DFT results

Crystal	System	Functional	Remark	Isotropic ⁹¹Zr HFCC [MHz]
monoclinic zirconia	complex formed by lanthanum incorporated on the zirconium sublattice and tantalum incorporated on the zirconium sublattice, charge +1, spin 1/2, about C1 symmetry, nucleus: Zr with 7 O at 2.01 to 2.71 Å, 2.71 Å from the atom with the most spin	DD-PBE0 on HSE06 geometries	hardly checked against measurements for such a metal; a lower, rearranged state exists; the isotropic part is numerically unsure by about 3 MHz; the isotropic part lacks core polarization	8.24